Calculated properties

Ca₂GaLi in Fm3̄m, cubic / DFT-r2SCAN / formation enthalpy: -0.3 eV per atom
TlFeO2 in Ima2 / DFT-r2SCAN / formation enthalpy: -1.3 eV per atom
CCuN₂Rb in P6₃/mmc, hexagonal, no spin / DFT-r2SCAN / formation enthalpy: -0.1 eV per atom
LiCu3O4 in Cmmm / DFT-r2SCAN / formation enthalpy: -0.9 eV per atom
Bi₃Ca in I4/mmm, tetragonal / DFT-r2SCAN / formation enthalpy: -0.3 eV per atom
Os₂Pr in Fd3̄m, cubic / DFT-PBE / formation enthalpy: 0.0 eV per atom
NaLi2GaP2 in I-42d / HSEsol / formation enthalpy: -0.6 eV per atom
AuCsO₂ in Cmcm, orthorhombic / DFT-PBE / formation enthalpy: -0.8 eV per atom
Li₃Mo₃O₈ in R3m, rhombohedral / DFT-r2SCAN / formation enthalpy: -2.2 eV per atom
trilithium heptaphosphide in P6₃, hexagonal / DFT-r2SCAN / formation enthalpy: -0.4 eV per atom
elemental antimony in Im3̄m, cubic / DFT-PBE / formation enthalpy: 0.2 eV per atom [expt.: Sb (amorphous, IV explosive): formation enthalpy 2.54 kcal/mol, or 0.11 eV/atom (298 K)]
CuS₂Sc in R3m, rhombohedral / DFT-r2SCAN / formation enthalpy: -1.5 eV per atom
CaO2 in Cmce / DFT-r2SCAN / formation enthalpy: -2.1 eV per atom [expt.: CaO2 (I4/mmm): formation enthalpy -652.7 kJ/mol (298 K)]
BNU₂ in R3̄m, rhombohedral / DFT-r2SCAN / formation enthalpy: -0.8 eV per atom
LiNi₂O₄ in Fd3̄m, cubic / r²SCANh / formation enthalpy: -1.3 eV per atom
TiO2 in I4/mmm / DFT-r2SCAN / formation enthalpy: -3.3 eV per atom [expt.: TiO2 (rutile, P42/mnm): formation enthalpy -912 kJ/mol (298 K)]